Calculated properties

trigonal NbVTe<sub>4</sub> [No. 164], (3,3) superlattice
functional: rev-vdW-DF2
average DOS within approximately ±0.4 eV of the Fermi level: 0.757 states/eV per atom
spin polarisation in the vicinity of the Fermi level: 16.34 %
maximum spin magnetic moment on a single atom: 0.875 Bohr magnetons

WMoAsPBr2 [P3m1, trigonal], m/n superlattice, m = 1, n = 1
functional: evGW@r2SCAN
calculated electronic band gap: 0.63 eV

tetragonal LaIrPdSb<sub>2</sub> [No. 129]
functional: DFT-PBEsol
average volume per atom: 21.8 Å3/atom

TaMnNi2 [I4/mmm]
functional: DFT-r2SCAN
cell length a: 3.679 angstrom
unit cell dimension c: 7.498 angstrom
mass density: 11.56 g/cc
average nearest-neighbour interatomic distance: 2.601 angstrom
average distance d<sub>avg</sub> from Ta to the 12 nearest atoms: 2.618 angstrom